Calculated properties

- gaseous HfF(NMe2)3⁻, doublet, anion of: tris(dimethylamido)fluorohafnium: ωB97X-D3(BJ) (remark: the ion is at best metastable) Hf–F distance 2.010 Å, shortest distance from the central hafnium atom to a ligand nitrogen atom 2.097 Å, max. central atom-ligand distance d(Hf-N) 2.134 Å, smallest F–Hf–N valence angle 93 °, widest F–Hf–N angle 168 °, smallest ∠(N–Hf–N) 93 °
- first-order saddle point on the gas-phase protolysis pathway from HfF4 + HI to HfF3I + HF, on the S = 0 spin surface: ωB97X-D3(BJ) bond-breaking Hf···F distance 2.08 Å, Mayer bond index of the breaking Hf···F bond 0.58, bond-breaking H···I distance 1.79 Å, Mayer bond index of the breaking H···I bond 0.63, bond-forming Hf···I distance 2.99 Å, Mayer bond index for the forming Hf-I bond 0.47
- gaseous HfF(NMe2), name: (dimethylamido)fluorohafnium: ωB97X-D3(BJ) Hf–F distance 1.900 Å, Hf–N distance 1.984 Å, θ(F–Hf–N) 125 °
- gaseous HfF4⁻, doublet, anion of: hafnium tetrafluoride: ωB97X-D3(BJ) distance from central Hf to ligand F 1.982 Å, smallest ∠(F–Hf–F) 93 °, largest ∠F–Hf–F 152 °
- an intermediate of the gas-phase ligand exchange HfF4 + BH3 → HfHF3 + BH2F, singlet, with both the old and the new bonds: ωB97X-D3(BJ) hafnium–fluorine distance for the bond that the reaction cleaves 2.15 Å, Mayer bond order of the Hf–F bond broken in the reaction 0.42, boron–hydrogen distance for the bond that the reaction cleaves 1.25 Å, Mayer bond order of the B–H bond broken in the reaction 0.74, separation of the hafnium and hydrogen atoms between which the reaction forms a bond 2.22 Å, MBO(Hf–H) for the bond formed during the reaction 0.23
- gaseous HfFCl3: PBE0-D3(BJ) R(Hf-F), central atom-ligand 1.871 Å, R(Hf-Cl), central atom-ligand 2.309 Å, central Hf atomic charge from intrinsic atomic orbitals 1.43 e, atoms-in-molecules (AIM) charge of the central Hf atom 2.53 e
- gaseous HfF2(OH)2, name: difluorodihydroxohafnium: ωB97X-D3(BJ) distance from central Hf to ligand F 1.921 Å, distance from central Hf to ligand O 1.917 Å, bond angle ∠(F–Hf–F) 108 °, θ(F–Hf–O) 109 °, bond angle ∠(O–Hf–O) 112 °
- gaseous HfF3(NMe2)⁻, doublet, anion of: (dimethylamido)trifluorohafnium: ωB97X-D3(BJ) distance from central Hf to ligand F 1.990 Å, Hf–N distance 2.102 Å, smallest ∠(F–Hf–F) 93 °, largest ∠F–Hf–F 171 °, smallest F–Hf–N valence angle 91 °, widest F–Hf–N angle 136 °
- gaseous HfF2(NH3)⁺, doublet, cation of: amminedifluorohafnium: ωB97X-D3(BJ) distance from central Hf to ligand F 1.869 Å, Hf–N distance 2.314 Å, bond angle ∠(F–Hf–F) 121 °, θ(F–Hf–N) 119 °
- post-reaction complex for the gas-phase ligand metathesis HfF4 + AlI3 → HfF3I + AlFI2, total electron spin 0: ωB97X-D3(BJ) hafnium–fluorine distance for the bond that the reaction cleaves 2.14 Å, Mayer bond order of the Hf–F bond broken in the reaction 0.44, aluminum–iodine distance for the bond that the reaction cleaves 4.60 Å, Mayer bond order of the Al–I bond broken in the reaction 0.00, separation of the hafnium and iodine atoms between which the reaction forms a bond 2.65 Å, MBO(Hf–I) for the bond formed during the reaction 1.22
- the reactant complex of the gas-phase protolysis HfF4 + CH3OH → Hf(CH3O)F3 + HF, singlet: ωB97X-D3(BJ) hafnium–fluorine distance for the bond that the reaction cleaves 1.93 Å, Mayer bond order of the Hf–F bond broken in the reaction 0.90, hydrogen–oxygen distance for the bond that the reaction cleaves 0.97 Å, Mayer bond order of the H–O bond broken in the reaction 0.95, separation of the hafnium and oxygen atoms between which the reaction forms a bond 2.32 Å, MBO(Hf–O) for the bond formed during the reaction 0.30
- gaseous HfF3(NH2), name: amidotrifluorohafnium: ωB97X-D3(BJ) distance from central Hf to ligand F 1.918 Å, Hf–N distance 2.022 Å, smallest ∠(F–Hf–F) 108 °, largest ∠F–Hf–F 114 °, smallest F–Hf–N valence angle 108 °, widest F–Hf–N angle 110 °